Calculated properties

crystal  symmetry  functional  result
Au5Zn  C2/m  r2SCAN meta-GGA  electrons per atom (filled shells, Au 5d) 9.8; band centre from the Fermi level (filled shells, Au 5d) -4.54 eV; electrons per atom (filled shells, Zn 3d) 10; band centre from the Fermi level (filled shells, Zn 3d) -7.76 eV
Sr3BiP  P2_1/c  r²SCAN+rVV10  electrons per atom (filled shells, Bi 6s) 1.8; band centre from the valence band top (filled shells, Bi 6s) -9.75 eV; electrons per atom (filled shells, Bi 6p) 4.9; band centre from the valence band top (filled shells, Bi 6p) -1.17 eV; electrons per atom (filled shells, P 3p) 4.9; band centre from the valence band top (filled shells, P 3p) -1.12 eV